DFT results

Formula & Symmetry & Functional & Total (electronic + ionic) dielectric constant & experiment \\
\hline
orthorhombic SnO2 & Ibam, no. 72 & DFT (PBEsol) & 9.9 & SnO2 (cassiterite, P42/mnm): static permittivity 14 (natural mineral, dielectric-liquid separation method) \\
SrCa4CdSe6 & C2/m & r2SCAN meta-GGA & 15.6 & - \\